Task: estimate the DFT-r2SCAN result for BiCuS (P1, No. 1).
Answer: bulk modulus B 37 GPa